We ran DFT (PBEsol) on orthorhombic Al₈AsPS₄ (Amm2, #38) and found that its ΔHf is -0.37 eV atom⁻¹.
We ran DFT (r2SCAN) on orthorhombic MnRhPtNi (Pmmm, #47) (remark: doubtful) and found that its ΔHf is -0.33 eV atom⁻¹.
We ran hybrid DFT (HSE06) on rhombohedral In₃Se₂ (R3̄m, #166) (remark: doubtful: it includes the strain energy of another functional's geometry) and found that its ΔHf is -0.42 eV atom⁻¹.
When tetragonal Ti₂WAl₂ (P4/mbm, #127) is calculated with rev-vdW-DF2 (remark: doubtful: it includes the strain energy of another functional's geometry), the ΔHf is -0.15 eV atom⁻¹.
When monoclinic ZrMoSe₄ (Cm, #8) is calculated with DFT (PBEsol) (remark: doubtful: it includes the strain energy of another functional's geometry), the ΔHf is -0.87 eV atom⁻¹.
When TaSiC2 (Pmm2) is calculated with DFT (PBEsol), the ΔHf is 0.43 eV atom⁻¹.
When tetragonal BaVO₂H (P4/mmm, #123) is calculated with SCAN+rVV10, the ΔHf is -2.30 eV atom⁻¹.
We ran DFT (r2SCAN) on orthorhombic MnFeCo₂As₂ (Pmc2₁, #26) (remark: doubtful: it includes the strain energy of another functional's geometry) and found that its ΔHf is -0.18 eV atom⁻¹.
When Mn3PtNi4 (I4/mmm) is calculated with DFT (r2SCAN) (remark: doubtful: it includes the strain energy of another functional's geometry), the ΔHf is -0.17 eV atom⁻¹.
We ran DFT (r2SCAN) on rhombohedral NiInSn (R3m, #160) and found that its ΔHf is 0.12 eV atom⁻¹.
We ran MACE-MPA-0 (machine-learned potential) on tetragonal Mn₂Co₃Ni₅ (P4/mmm, #123) and found that its ΔHf is 0.01 eV atom⁻¹.
We ran hybrid DFT (HSE06) on Lu2NBi (P4/nmm) (remark: doubtful: it includes the strain energy of another functional's geometry) and found that its ΔHf is -1.37 eV atom⁻¹.
When tetragonal HfNbMn₂ (P4/mmm, #123) is calculated with DFT (LDA) (remark: doubtful: it includes the strain energy of another functional's geometry), the ΔHf is -0.16 eV atom⁻¹.
We ran DFT (LDA) on cubic Ba₂IrPtO₆ (Fm3̄m, #225) (remark: doubtful: it includes the strain energy of another functional's geometry) and found that its ΔHf is -1.75 eV atom⁻¹.
When cubic Ba₄As₂S (Fd3̄m, #227) is calculated with PET-OMAD-S (machine-learned potential), the ΔHf is -1.28 eV atom⁻¹.
When Al5N3As2 (I4/mmm) is calculated with DFT (LDA) (remark: doubtful: it includes the strain energy of another functional's geometry), the ΔHf is -0.58 eV atom⁻¹.